Calculated properties

| compound | space group | case | theory | direction-averaged hole mass mh (harmonic mean) [mₑ] | E_strain [meV/atom] | mean biaxial stress (tension positive) [GPa] |
|---|---|---|---|---|---|---|
| cadmium mercury zinc sulfide (CdHg₂Zn₂S₅) | Imm2, No. 44 | (010) in-plane biaxial strain of +0.75% | DFT (PBE) | 0.211 | 0.666 | 0.694 |